First-principles data

alpha-quartz SiO2 in P3221, As on Si's site next to interstitial O, charge 0, C1 symmetry / PBEsol at r²SCAN's lattice / length of the defect's O-As bond: 1.717 angstrom